Calculated properties

Q: What does HSE06 on r²SCAN geometries give for a Ga atom (bonded to 5 O; to 6 O without the defect; 3.80 Å from the defect) at an O vacancy (charge +2; the missing O was bonded to 1 In, 2 Ga and 1 Zn; nearest metals Zn at 2.4 Å, Ga at 2.5 Å, In at 2.8 Å, Ga at 2.9 Å and Ga at 3.5 Å) in amorphous 3:2:1 indium-gallium-zinc oxide (remark: such values missed their lab check; a learned potential made the glass)?
A: The quadrupole coupling C_Q of ⁷¹Ga is -19.8 MHz.

Task: estimate the PBEsol ΔSCF on HSE06 geometries result for a Hf atom (bonded to 6 O at 2.05 to 2.25 Å; 2.2 Å from the defect's centre; 4.1 Å into the monoclinic HfO2 from the interface) at an O vacancy (charge +1; spin moment 1 μB; 5.9 Å into the monoclinic HfO2 from the interface) in a stack of monoclinic-phase (001) HfO$_{2}$ on top of a-SiO$_{2}$ (remark: atoms' shifts narrowly missed their lab check; one small model of the interface; includes a move of the unpaired electrons, which photoemission may not show; the frozen core made Hf's shifts 21% too large in test molecules).
Answer: final-state (screening) part of the Hf 4f shift (relative to the same atom without the defect) -0.31 eV

Q: What does r²SCAN-D4//ωB97X-D3(BJ) give for the gas-phase ligand exchange Ni(CH2CHCH2)2 + Ga(CH3)3 → Ni(CH2CHCH2)(CH3) + Ga(CH2CHCH2)(CH3)2 (remark: not checked against measurements)?
A: The reaction enthalpy at 298 K is 158.9 kJ/mol.

Q: What does rev-vdW-DF2 give for N* on Al-terminated Al$_{3}$Ti(110) (N areal density 1.4 nm⁻², minimum-energy site)?
A: The largest displacement of a host atom is 0.29 Å and the strain energy of the host lattice is 0.49 eV.

Q: What does r²SCAN+rVV10 give for RuCp2 adsorbed on bare rutile GeO2(110) (non-dissociative adsorption, θ = 0.93 nm⁻²)?
A: The deformation energy of the surface is 0.96 eV, the deformation energy of the adsorbate is 1.65 eV, the interaction energy of the deformed adsorbate and surface is -3.73 eV and the nonlocal dispersion term of the adsorption energy is -0.63 eV.

Q: What does r²SCAN+rVV10 give for the band of the skeletal bend at C bonded to three C and Ru (mixed with the skeletal bend at CH2 bonded to two C; the highest in wavenumber of 4 such; one mode per cell) at the reacting site after the step Ru(EtCp)2 → C14H17Ru* + H* (Ru(EtCp)2 dissociates at a C-H bond of an ethyl's CH3) on Ir(111) with a (2×2) O adlayer at quarter-monolayer coverage in fcc hollows (computational cell 1.0 nm² in area) (remark: not checked against measurements; the product may have lower forms)?
A: The infrared intensity (per cell, field normal to the surface) is 0.0 km/mol.

Task: estimate the result of a collision-limit estimate on CCSD(T)//PBE0-D3(BJ) for the gas-phase reaction Cu(nacnac)(PF3) → Cu(nacnac) + PF3 (nacnac: N,N'-dimethyl-2,4-pentanediiminato) (remark: not checked against measurements).
Answer: log10 of an upper bound on the high-pressure rate constant in s⁻¹ (300 °C) 7.9

Q: What does hybrid DFT (HSE06) give for N$_\text{O}$–Si$_\text{Al}$ in theta-alumina (charge +1, spin 1/2, on the Al site with 4 O at a mean 1.77 Å and the O site with 3 Al at a mean 1.79 Å, about C1 symmetry, nucleus: Al with 5 O at 1.87 to 2.00 Å and 1 N at 1.97 Å, 1.97 Å from the atom with the most spin)?
A: The quadrupole coupling eQVzz/h of ²⁷Al is 3.83 MHz, the field-gradient asymmetry η is 0.54, the net spin on the atom (in its Voronoi cell) is -0.004 electrons, the net s spin on the atom (in its PAW sphere) is -0.003 electrons and the net p spin on the atom (in its PAW sphere) is -0.004 electrons.

Task: estimate the ωB97M-V//ωB97X-D3(BJ) result for gaseous HfCl3(NCMe) (name: (acetonitrile)trichlorohafnium) (remark: not checked against measurements).
Answer: adiabatic electron affinity 2.70 eV

Q: What does optB88-vdW//rev-vdW-DF2 give for SiH$_{4}$/Si-terminated NbSi$_{2}$(10$\bar{1}$2) with an Cl precoverage of 9.1 nm⁻² (slab area 1.53 × 10⁻¹⁴ cm² per cell) (remark: the same calculation in rev-vdW-DF2 missed its lab check on clean surfaces; the surface itself rearranges; an adsorbed state may be short-lived; the layer has a lower arrangement that the search missed; the search may have missed a lower arrangement of the layer; may include a further rebuilding of the surface)?
A: The adsorption energy (negative if bound) is -0.34 eV.

Task: estimate the DFT (r2SCAN) result for a freestanding NW (wire axis ∥ [2$\bar{1}$$\bar{1}$0], D = 1.06 nm) of Cu$_{2}$Al$_{3}$ (space group P$\bar{3}$m1) (25 atoms per unit cell, composition Al$_{15}$Cu$_{10}$).
Answer: share of the bulk's bonds lost in the ideal cut (bonds of up to 3 Å) 22 % and share of undercoordinated atoms in the ideal cut 68 %

Q: What does DFT (r2SCAN) give for a Zn atom (bonded to 4 O at 1.92 to 2.15 Å) in amorphous Ga-Zn-O with Ga:Zn = 1:1 (quenched structure 3, no defects) (remark: such values missed their lab check; a learned potential made the glass)?
A: The quadrupole coupling C_Q of ⁶⁷Zn is -23.6 MHz and the field-gradient asymmetry η is 0.89.